Simulation summary

The ligand transfer F* + B(NMe2)3 → NMe2* + BF(NMe2)2, which hands NMe2 to a top Li atom (originally bonded to 5 F) on LiF(100) (1.18 nm² slab cell) was studied in HSE06-D3(BJ)//r2SCAN+rVV10 (remark: not checked against measurements; a surface atom is also pulled from its site; the product has a lower form), where its reaction energy (from the separated reactants to the separated products) equals 2.99 eV and its desorption energy of the gaseous product equals 0.99 eV. The ligand transfer Cl* + Hhfac → hfac* + HCl, which hands hfac to a top Ga atom (originally bonded to 3 N and 2 Cl) on GaN(0001), with three Cl for every four top Ga atoms (1.05 nm² cell) was studied in r2SCAN+rVV10 (remark: not checked against measurements; other bonds change too; the polar slab has an unscreened field), where its reaction energy (from the separated reactants to the separated products) equals 0.40 eV and its reaction energy (from the separated reactants to the adsorbed products, before desorption) equals 0.35 eV. Within rev-vdW-DF2, the reaction cod* → cyclo[CCH2CH2CHCHCH2CH2CH]* + H* on Ir(100) (cod: 1,5-cyclooctadiene) (remark: not checked against measurements) is found to have a reaction energy (each species adsorbed separately) of -0.25 eV. Within r2SCAN+rVV10, the reaction P-O + HBr → P-Br + H-O of one molecule with one P-O bond in PSG with a cation fraction P/(P + Si) of 1/9 (model Si$_{32}$P$_4$O$_{74}$) (lowest value found among bonds of this type) (remark: this method missed its lab check on reaction energies; the glass is a bond-switching model) is found to have a reaction energy (from the free gas and the empty glass, negative if favourable) of -0.13 eV. SiHBr$_2$(a) → SiBr$_2$(a) + H(a) on the Si-terminated (110) face of Mo$_5$Si$_3$ was studied in RPBE//rev-vdW-DF2 (remark: not checked against measurements), where its reaction energy (each species adsorbed separately) equals -0.12 eV. the reaction SiHCH3* → CH3* + SiH* on Sc/Si-terminated ScSi(010) (axes c < a < b) was studied in optB88-vdW//rev-vdW-DF2 (remark: not checked against measurements), where its reaction energy (each species adsorbed separately) equals -0.35 eV. NH$_3$(a) → NH$_2$(a) + H(a) on the Rh(111) surface with a preadsorbed fluorine density of 11.9 atoms/nm² (slab cell with a surface area of 1.01 nm²) was studied in rev-vdW-DF2 (remark: not checked against measurements; the layer rearranges into a higher form than its reference, and a lower one may exist), where its reaction energy (each species adsorbed separately) equals 2.19 eV. Within r2SCAN+rVV10//rev-vdW-DF2, AlH$_3$Cl(a) → AlH$_2$Cl(a) + H(a) on the Al-terminated (100) face of NiAl (remark: this method puts whole depositions too far uphill) is found to have a reaction energy (each species adsorbed separately) of 0.05 eV. the reaction HfCp2Cl2* + SiCl3* → HfCp2Cl* + SiCl4* on Si-terminated HfSi(210) (axes b < c < a) was studied in RPBE//rev-vdW-DF2 (remark: this method puts whole depositions too far uphill), where its reaction energy (each species adsorbed separately) equals 2.22 eV. Within optB88-vdW//rev-vdW-DF2, CCCC(C)O* dissociating to CCCCC* + O* on Al/Cu-terminated θ-CuAl$_2$(101) (remark: not checked against measurements; the surface itself rearranges) is found to have a reaction energy (each species adsorbed separately) of -1.11 eV. the surface reaction SiF$_2$N(CH$_3$)$_2$(a) → N(CH$_3$)$_2$(a) + SiF$_2$(a) on ZrSi$_2$(021) terminated by Si (cell with c < a < b) was studied in optB88-vdW//rev-vdW-DF2 (remark: not checked against measurements), where its reaction energy (each species adsorbed separately) equals -0.32 eV. Within RPBE//r2SCAN+rVV10, the reaction O-H* + (O)2WF4* → (O)3WF3* + HF (later ligand exchange; following O-H* + WF6 → O-WF5* + HF and then O-H* + O-WF5* → (O)2WF4* + HF; the grafted W is bonded to two O and one OH of the surface) on hydroxylated Al$_2$O$_3$(0001) of the α phase, with 15.3 bridging OH groups per nm² (A$_{cell}$ = 1.37 nm²) (remark: not checked against measurements) is found to have a reaction energy (to the separated products) of 0.34 eV, a reaction energy (to the separated products, at the best site found) of 0.23 eV, a reaction energy (to the adsorbed products, before desorption) of 0.18 eV and a desorption energy of the gaseous product of 0.16 eV. the reaction Hf(cyclo[CCHCHCHCH])CpCl* → HfCpCl* + cyclo[CCHCHCHCH]* on Hf/N-terminated HfN(100) was studied in RPBE//rev-vdW-DF2 (remark: this method puts whole depositions too far uphill), where its reaction energy (each species adsorbed separately) equals 0.67 eV. the reaction of adsorbed AlF with adsorbed H to form adsorbed Al and adsorbed HF on Pt(111) was studied in r2SCAN+rVV10//rev-vdW-DF2 (remark: this method puts whole depositions too far uphill), where its reaction energy (each species adsorbed separately) equals 2.60 eV. The reaction N-H* + N-Si(NH2)3* → (N)2Si(NH2)2* + NH3 (condensation; following N-H* + SiCl4 → N-SiCl3* + HCl and then N-SiCl3* + NH3 → N-SiCl2(NH2)* + HCl and then N-SiCl2(NH2)* + NH3 → N-SiCl(NH2)2* + HCl and then N-SiCl(NH2)2* + NH3 → N-Si(NH2)3* + HCl; the grafted Si is bonded to one NH of the surface) on (0001)-oriented beta-Si$_3$N$_4$ with surface concentrations of 6.0 NH$_2$/nm2 and 6.0 NH/nm2 (A$_{cell}$ = 1.50 nm²) was studied in HSE06-D3(BJ)//r2SCAN+rVV10 with a CCSD(T) cluster correction (remark: not checked against measurements), where its reaction energy (to the separated products) equals 0.47 eV. the reaction H2* → 2 H* on Al-terminated RuAl(100) precovered with 7.4 CH3 per nm² (slab cell with a surface area of 1.07 nm²) was studied in optB88-vdW//rev-vdW-DF2 (remark: not checked against measurements; a stray imaginary mode, so a lower structure may lie near), where its reaction energy (each species adsorbed separately) equals -0.58 eV. Within r2SCAN+rVV10//rev-vdW-DF2, the dissociation of adsorbed SiH$_2$Cl$_2$ into adsorbed SiHCl$_2$ and H on CH$_2$CHCH$_2$-precovered Co/Si-terminated CoSi(100) (3.4 CH$_2$CHCH$_2$/nm²) (slab cell with a surface area of 1.17 nm²) (remark: not checked against measurements; the layer rearranges into a higher form than its reference, and a lower one may exist; an adsorbed state may be short-lived; it may split as it lands; the slab's lower magnetic state isn't used) is found to have a reaction energy (each species adsorbed separately) of -0.17 eV. Within RPBE//rev-vdW-DF2, the dissociation of adsorbed HCOOH into adsorbed CHOH and O on CO-precovered Mo(110) (10.7 CO per nm²) (slab cell with a surface area of 1.12 nm²) (remark: not checked against measurements) is found to have a reaction energy (each species adsorbed separately) of -0.02 eV. Within r2SCAN on r2SCAN+rVV10 geometries, the reaction Ga-O + HBr → Ga-Br + H-O of one molecule with one Ga-O bond in amorphous InGaZnO4 (lowest found in a search over such bonds) (remark: the same calculation in r2SCAN+rVV10 missed its lab check on reaction energies; a learned potential made the glass; the search is unsure in glasses with a metal; includes a lasting rearrangement of the glass) is found to have a reaction energy (from the free gas and the empty glass, negative if favourable) of -0.44 eV. Within optB88-vdW//rev-vdW-DF2, the reaction CNH* → NH* + C* on Al/Cu-terminated η2-CuAl(001) (axes b < c < a) (remark: not checked against measurements) is found to have a reaction energy (each species adsorbed separately) of -0.36 eV. Within ωB97M-V//r2SCAN+rVV10, the etch step F2(g) → F (on a further Si) + F (on its neighbour Si), with the surface's Si-Si and Si-Si parted, and Si-Si formed (the first reaction of F2 near the Si-Si back bond of (*Si)2(*SiH)SiH) on dimer-reconstructed Si(100)-(2×1) surface with each dimer atom capped by one H (1.18 nm² slab cell) (remark: not checked against measurements) is found to have a reaction energy (from the separated reactants to the product) of -6.11 eV. Within RPBE//rev-vdW-DF2, the dissociation of adsorbed Si$_2$H$_6$ into adsorbed SiH$_3$SiH$_2$ and H on the Si-terminated C54-TiSi$_2$(111) surface precovered with 1.7 C$_6$H$_6$/nm² (slab cell with a surface area of 1.82 nm²) (remark: not checked against measurements; an adsorbed state may be short-lived; it may split as it lands) is found to have a reaction energy (each species adsorbed separately) of -0.16 eV. dissociation of adsorbed TaI into adsorbed Ta and I on Si-terminated TaSi$_2$(10$\bar{1}$2) precovered with 15.7 Si per nm² (slab cell with a surface area of 1.53 nm²) was studied in RPBE//rev-vdW-DF2 (remark: this method puts whole depositions too far uphill; the surface itself rearranges; the layer rearranges into a lower form than its reference; an adsorbed state may be short-lived; the layer is metastable), where its reaction energy (each species adsorbed separately) equals 0.79 eV. the reaction Rh(Cp)* → Rh(cyclo[CCHCHCHCH])* + H* on Al/Rh-terminated RhAl(110) precovered with 4.9 AlCl per nm² (slab cell with a surface area of 1.01 nm²) was studied in rev-vdW-DF2 (remark: this method puts whole depositions too far uphill; an adsorbed state may be short-lived), where its reaction energy (each species adsorbed separately) equals 0.82 eV.